Computed values

Compound & Space group & Method & Result \\
\hline
C$_{12}$H$_{22}$Se$_2$Si$_2$ & P-1 & r²SCAN+rVV10 & average Si Bader charge 2.81 e; average C Bader charge -0.45 e; average H Bader charge 0.04 e; average Se Bader charge -0.51 e \\
La$_5$Ga$_2$P & Pnma & DFT (r2SCAN) & 4p orbital population per Ga atom (occupied states) 2.2; band center ε_4p − E$_F$ of occupied Ga states -0.99 eV; 3p orbital population per P atom (occupied states) 3.7; band center ε_3p − E$_F$ of occupied P states -3.00 eV \\